DFT results

compound & system & method & remark & result \\
\hline
the gas-phase dissociative electron attachment e⁻ + Os(OH)4 → Os(OH)3⁻ + OH & - & PBE0-D3(BJ)//ωB97X-D3(BJ) & not checked against measurements; a ground state's spin is unsure & thermodynamic threshold energy at 0 K 1.98 eV \\
dissociation of adsorbed C₂H₆ into adsorbed C₂H₅ and H on Ru(0001) & - & RPBE//rev-vdW-DF2 & the reactant is unbound in this method, so this means little & barrier height from the adsorbed reactant to the transition state 0.86 eV \\
HF adsorbed on bare tetragonal SrTiO₃(001) with TiO₂ termination & adsorbed as the whole molecule, 0.83 per square nanometre & HSE06-D3//r2SCAN+rVV10 & not checked against measurements; the real surface's reconstruction is left out; at best metastable, as a reacted form is lower in r2SCAN+rVV10 & binding energy to the surface (negative if bound) -0.53 eV \\
stack of two antiparallel PtS₂ monolayers slipping from the AbC AcB to the AbC BaC stacking sequence & at 1 GPa vertical pressure, sites listed from the bottom up, capitals for anions & HSE06-D3(BJ) on r2SCAN+rVV10 geometries & not checked against measurements & change in the electrostatic potential step (top vacuum minus bottom vacuum) -231.4 mV; 2D switchable OOP polarization (half the absolute change in dipole moment per area) 1.025 pC/m \\
gas-phase dissociative electron attachment e⁻ + Au(PMe3) → Au⁻ + PMe3 & - & ωB97M-V//ωB97X-D3(BJ) & not checked against measurements & thermodynamic threshold energy at 0 K -0.65 eV \\
Si (Fd-3m) with Ge on 1.85% of the Si sites (9.2×10²⁰ cm⁻³) & periodic array of neutral dopants, at the undoped r2SCAN lattice, no spin-orbit coupling & LAK on r2SCAN geometries & not checked against measurements & computed energy gap of the pure host crystal 1.136 eV; computed gap between occupied and unoccupied bands of the doped supercell at the sampled k-points 1.127 eV \\
low-density a-InGaZnO₄ model with ρ = 5.53 g·cm⁻³ & O vacancy (charge +1; the missing O was bonded to 3 In and 1 Ga; nearest metals In at 1.8 Å, Ga at 2.0 Å, In at 2.5 Å, In at 2.6 Å and Zn at 3.2 Å) & LAK on r2SCAN geometries & not checked against measurements; a learned potential made the glass; this form is never the stable one in HSE06 & root-mean-square width of the entire electron spin resonance spectrum arising from indium, gallium and hydrogen hyperfine interactions 187.0 mT; standard deviation of the full EPR spectrum due to In, Ga and H hyperfine splittings excluding the largest-contributing nucleus 29.1 mT; participation ratio P of the spin distribution (~170-atom cell, whole cell = 1) 0.057 \\
isolated neutral F–Hg atom pair & state: lowest found, energy reference: free atoms & scalar-relativistic PBE0 & not checked against measurements & energy relative to the separated atoms at R = 2 Å -1.473 eV \\